Calculated properties

r2SCAN+U+rVV10 predicts that Na3Mn2Cl8 (C2/m) has a nearest neighbours (Mn–Cl) of 2.34 Å and a nearest neighbours (Na–Cl) of 2.68 Å.
r2SCAN+rVV10 gives K2B2Se7 (C2/c) an electrons per atom (filled shells, K 3p) of 6.0, a band centre from the valence band top (filled shells, K 3p) of -13.37 eV, an electrons per atom (filled shells, B 2p) of 2.4, an electrons per atom (filled shells, Se 4p) of 4.3 and a band centre from the valence band top (filled shells, Se 4p) of -2.59 eV.
r2SCAN+U gives Rb2PbNiF6 (Fm-3m) a largest spin moment within a sphere of 1.74 μB.
r2SCAN+U+rVV10 predicts that CsMgVI6 (C2) has an effective density of valence states at 300 K of 6.5e+19 per cm³, a distance to the next valence band of its spin of 0.09 eV and a distance to the valence top of the other spin of 0.12 eV.
DFT-r2SCAN predicts that V8Ga3 (C2/m) has a largest spin moment within a sphere of 1.15 μB.
r2SCAN+U predicts that CuMg30MnO32 (P4/mmm) has a field gradient Vzz (Cu) of -23.6 ×10²¹ V/m², a field gradient's asymmetry (Cu) of 0.00, a quadrupole coupling size (Cu) of 126 MHz, a highest NQR line (Cu) of 62.9 MHz, a field gradient Vzz (Mn) of -0.103 ×10²¹ V/m² and a field gradient's asymmetry (Mn) of 0.00.
DFT-r2SCAN predicts that Ta4InGeC2 (P-6m2) (remark: metallic, and in good metals electrons carry most of the heat) has a bulk over shear modulus of 2.08, a longitudinal sound speed of 5.03 km/s, a transverse sound speed of 2.72 km/s, a mean sound speed of 3.04 km/s, a Debye temperature of 368 K and a minimum lattice thermal conductivity of 0.96 W/(m K).
DFT-r2SCAN predicts that Zr4TcZn3 (P4/mmm) has an absorption of a small sphere in water (400 to 700 nm) of 11 μm²/μm³ and an absorption of a small sphere in water (700 to 1350 nm) of 4.5 μm²/μm³.